DFT (LDA) run on ScIn2N3 (Cmc21), (100) surface, 16.0 Å film finished: electron affinity (EA) = 4.62 eV
DFT-PBEsol run on α-cristobalite GeO2 (P41212, no. 92), (001) facet, 7.3 Å slab finished: electron affinity (EA) = 6.02 eV
revTPSS run on BaTe, film, in (110) orientation,, ~10 Å thick, outermost Ba replaced by Cd finished: electron affinity (EA) = 5.23 eV
PW91 run on rhombohedral MgZnTe2 (R3m, no. 160), (11-20) facet, 8.8 Å slab finished: electron affinity (EA) = 3.42 eV
DFT-PBE run on ferroelectric orthorhombic ZrO2, (100) facet, 10.6 Å slab finished: electron affinity (EA) = 3.34 eV; vs measured: ZrO2 (phase not stated): electron affinity = 2.07 eV
DFT-PBE run on KScSTe (R3m), (11-20) surface, 4.1 Å film finished: electron affinity (EA) = 2.89 eV
PBE+D3(BJ) run on GeSiP2 (Cm), sheet, 3 layers (remark: doubtful) finished: electron affinity (EA) = 4.38 eV
DFT (LDA) run on HfO2, film, in (100) orientation,, around 9 Å in thickness finished: electron affinity (EA) = 2.08 eV
optB86b-vdW run on monoclinic BiSbSeTe2 (C2/m, no. 12), two-dimensional structure, 2-layer-thick film finished: electron affinity (EA) = 4.63 eV
PBE+D3(BJ) run on tetragonal Li4OI2 (I4/mmm, no. 139), two-dimensional structure, number of layers: 1 finished: electron affinity (EA) = 1.49 eV
DFT (LDA) run on r-BN (R3m), sheet, 4 layers (remark: doubtful) finished: electron affinity (EA) = 2.26 eV; vs measured: BN (cubic, F-43m): electron affinity = -0.3 eV
optB86b-vdW run on trigonal CdHgTe2 (P3m1, no. 156), (11-20) facet, 4.6 Å slab finished: electron affinity (EA) = 3.60 eV
PBE+U run on monoclinic InCu3O2 (P2, no. 3), (100) facet, 4.6 Å slab finished: electron affinity (EA) = 3.29 eV
PBE+D3(BJ) run on rhombohedral InTe (R3m, no. 160), two-dimensional structure, number of layers: 1 finished: electron affinity (EA) = 3.87 eV
HSE06@PBE run on zinc-blende SiGe (F-43m, no. 216), (110) facet, hydrogen-terminated film, 3.9 Å thick finished: electron affinity (EA) = 2.50 eV
DFT-PBEsol run on tetragonal PbO, two-dimensional structure, 5-layer-thick film finished: electron affinity (EA) = 2.67 eV
DFT (LDA) run on orthorhombic ZrGeTe4 (Cmc21, no. 36), (110) facet, 3.8 Å slab finished: electron affinity (EA) = 4.12 eV
revPBE+D3(BJ) run on H2ZnO2 (P-3m1), sheet, 1 layer finished: electron affinity (EA) = 1.07 eV
DFT (LDA) run on chalcopyrite CuInSe2 (I-42d), (110) surface, 4.1 Å film finished: electron affinity (EA) = 4.29 eV; vs measured: CuInSe2 (chalcopyrite, I-42d): electron affinity = 4.58 eV (300 K)
r2SCAN+D3(BJ) run on tetragonal Cd3SSe2 (I-4m2, no. 119), (100) facet, 8.6 Å slab finished: electron affinity (EA) = 4.21 eV
DFT-PBEsol run on beta-Ge3N4 (P63/m, no. 176), (0001) facet, 6.2 Å slab finished: electron affinity (EA) = 5.04 eV
PBEsol+D3(BJ) run on trigonal GeSSe (P3m1, no. 156), two-dimensional structure, number of layers: 1 (remark: doubtful) finished: electron affinity (EA) = 5.93 eV
DFT-r2SCAN run on baddeleyite-type TiO2, (001) facet, 9.9 Å slab finished: electron affinity (EA) = 4.86 eV; vs measured: TiO2 (phase not stated): electron affinity = 4 eV
SCAN run on rhombohedral GeTe, (11-20) facet, 8.3 Å slab finished: electron affinity (EA) = 4.13 eV; vs measured: GeTe (R3m): electron affinity = 4.2 eV (2e+20 carriers per cm³, from Al-Al2O3-GeTe junction, tunnelling)
PBE+D3(BJ) run on Hf2Sn2Se3S5 (Cm), sheet, 1 layer (remark: doubtful) finished: electron affinity (EA) = 6.15 eV
DFT-PBE run on tetragonal Na2CdSnS4 (I-42m, no. 121), (001) facet, 9.9 Å slab finished: electron affinity (EA) = 5.56 eV
HSE06@PBE run on α-quartz SiO2, (0001) facet, 16.4 Å slab finished: electron affinity (EA) = 4.00 eV; vs measured: SiO2 (amorphous): electron affinity = 0.9 eV (300 K, approximate)
rev-vdW-DF2 run on monoclinic Sn4SSe2Te (Pm, no. 6), two-dimensional structure, 2-layer-thick film finished: electron affinity (EA) = 3.85 eV
HSE06@PBE run on RbLiO (P63/mmc), (11-20) surface, 6.8 Å film finished: electron affinity (EA) = 0.90 eV
DFT (LDA) run on monoclinic Ge2Sb2Te5 (Cm, no. 8), (010) facet, 6.1 Å slab finished: electron affinity (EA) = 4.13 eV
DFT (LDA) run on rhombohedral Sc3AlN4 (R-3m, no. 166), (11-20) facet, 4.7 Å slab finished: electron affinity (EA) = 3.41 eV
PBE+D3 run on rhombohedral Sb2Se2Te (R3m, no. 160), two-dimensional structure, 3-layer-thick film (remark: doubtful) finished: electron affinity (EA) = 4.22 eV